Calculated properties

compound	symmetry	case	method	result
Bi₂S₃ (bismuth sulfide)	R3̄m, No. 166	2D form, 2-layer	PET-OMat-S+D3(BJ) (machine-learned potential)	cleaving energy 0.32 J/m²
HfMoN2O2	C2/m	(001) surface, 13.0 Å film	PBE0@PBE	ionization potential (IP) 8.15 eV